Task: estimate the TASK result for Si_C near the 4H-SiC(11$\bar{2}$0)/SiO$_2$ interface (in 4H-SiC, 3.8 Å from interface 1, site coordinated by 4 Si) (remark: one site in one model; the same calculation in HSE06 missed its lab check).
Answer: thermodynamic transition level ε(+1/0) relative to the 4H-SiC valence band maximum 0.06 eV

Task: estimate the r²SCAN ΔSCF result for the complex formed by a Li atom occupying an Al lattice site and a S atom occupying a N lattice site in aluminum nitride (charge -1, atom: S with 1 Li at 2.18 Å and 3 Al at 2.18 to 2.21 Å, part of the defect) (remark: such values missed their lab check, which had only other elements).
Answer: S 2p binding energy minus that of sulfur substituting for nitrogen in charge state +1 -1.63 eV, initial-state term of ΔE$_B$(S 2p) (reference: S on the N site, defect charge +1) -1.64 eV and S 2p XPS shift due to final-state effects (referenced to sulfur substituting for nitrogen in the +1 charge state) 0.01 eV

Q: What does transition-state theory on HSE06-D3(BJ)//r²SCAN+rVV10 with a CCSD(T) cluster correction give for the reaction O-SiH3* + H2Se → O-SiH2(SeH)* + H2 (co-reactant's ligand exchange; following O-H* + SiH3(NiPr2) → O-SiH3* + HNiPr2; the grafted Si is bonded to one O of the surface) on α-cristobalite SiO$_2$(101) with a single-silanol surface concentration of 4.9 × 10¹⁴ cm⁻² (A$_{cell}$ = 1.63 nm²) (remark: r2SCAN+rVV10 missed its lab check on barriers)?
A: The log10 of the pseudo-first-order rate constant (s⁻¹) for reaction of a free site with the gas at 1 Torr and 100 °C is -19.8, the log10 of the pseudo-first-order rate constant (s⁻¹) for reaction of a free site with the gas at 1 Torr and 200 °C is -15.4, the log10 of the pseudo-first-order rate constant (s⁻¹) for reaction of a free site with the gas at 1 Torr and 300 °C is -12.5, the log10 of the pseudo-first-order rate constant (s⁻¹) for reaction of a free site with the gas at 1 Torr and 400 °C is -10.4, the log10(k$_f$/s⁻¹) at 100 °C starting from the adsorbed pre-reaction complex is -15.7 and the log10(k$_f$/s⁻¹) at 200 °C starting from the adsorbed pre-reaction complex is -10.1.

Q: What does r²SCAN ΔSCF on r²SCAN+rVV10 geometries give for a surface Hf atom (bonded to 6 O, and to C of the adsorbate; 1.1 Å below the adsorbate-free surface's top heavy atom) beside intact adsorbed CO on hydroxylated monoclinic HfO$_2$(001) surface (7.6 bridging OH/nm²) (adsorbate coverage of 0.95 per nm²) (remark: its lab check passed, but had no case like this; less sure for a transition metal in a compound)?
A: The Hf 4f7/2 CLS relative to the substrate component is 0.04 eV, the Hf 4f7/2 initial-state shift vs. the substrate line is -0.17 eV and the final-state component of the Hf 4f7/2 CLS (referenced to the substrate line) is 0.21 eV.

Task: estimate the transition-state theory with Eckart tunneling on ωB97M-V//ωB97X-D3(BJ) result for the gas-phase oxidative addition Rh(C2H4)Cp + SiHCl3 → RhH(SiCl3)(C2H4)Cp (remark: this method missed its lab check on rates; overstated, as the saddle lies below the reactants; may be far slower at low pressure).
Answer: log10 of the high-pressure-limit rate constant (cm³ molecule⁻¹ s⁻¹) at 100 °C -12.3, log10 of the high-pressure-limit rate constant (cm³ molecule⁻¹ s⁻¹) at 200 °C -12.9, log10 of the high-pressure-limit rate constant (cm³ molecule⁻¹ s⁻¹) at 300 °C -13.3 and log10 of the high-pressure-limit rate constant (cm³ molecule⁻¹ s⁻¹) at 400 °C -13.6

Q: What does RPBE on rescaled r²SCAN geometries give for a free-standing 2.99 nm thick (10-10) film of Pt2Al3 (space group P-3m1) (25 atomic layers, both faces Al-terminated)?
A: The density of states at the Fermi level is 0.159 states/(eV atom).

Task: estimate the DFT-r2SCAN result for an In atom (neighbours O at 2.04, 2.06, 2.10, 2.11 and 2.31 Å; nearest metal Zn at 2.94 Å; 7.41 Å from the defect) at an O vacancy holding one H (charge 0; as H on metal; the missing O was bonded to 2 In and 2 Zn; nearest metals Zn at 1.7 Å, Zn at 1.8 Å, Ga at 2.7 Å, In at 2.7 Å and Ga at 3.3 Å) in amorphous InGaZnO4 (cooled at 270 K/ps) (remark: not checked against measurements; a learned potential made the glass; it may ionize in a larger cell; this method's Ga and In couplings were 30 to 70% too small in two measured radicals; the isotropic part lacks core polarization; this form is never the stable one in HSE06).
Answer: Fermi contact term for ¹¹⁵In 69.5 MHz, smallest-magnitude principal value of the ¹¹⁵In hyperfine tensor 68.4 MHz, ¹¹⁵In HFCC (intermediate-magnitude principal component) 68.6 MHz and largest-magnitude eigenvalue of the In-115 hyperfine matrix 71.6 MHz

Task: estimate the HSE06 on r²SCAN geometries result for InGaZnO4 (R3m) with As on 11.1% of the Ga sites (1.4×10²¹ cm⁻³) (crystal with Ga and Zn in separate layers, periodic array of neutral dopants, at the undoped r2SCAN lattice, site symmetry m, no spin-orbit coupling) (remark: not checked against measurements; another form is close in energy, and other methods may prefer it; one dopant per cell can't show mixed charge states).
Answer: number of free carriers per dopant atom in the host bands 0.00